Crystal & Case & Method & d(Ge–S) for the bond to the leaving group [Å] & abs(ν$_{imag}$) [cm-1] \\
\hline
second transition state in the aqueous cleavage of the Ge-S bond of Ge(OH)3-SGeH3 (a cluster model of sulfur-passivated germanium) by OH⁻ & 3 further explicit waters, etchant at 1 mol/L, associative path; at this point: Ge-S breaks & B3LYP-D4/C-PCM & 2.855 & 102 \\
second transition state in the aqueous cleavage of the Ge-S bond of Ge(OH)3-SGeH3 (a cluster model of sulfur-passivated germanium) by HF2⁻ & 3 further explicit waters, etchant at 1 mol/L, associative path; at this point: Ge-S breaks & B3LYP-D4/C-PCM & 3.206 & 66 \\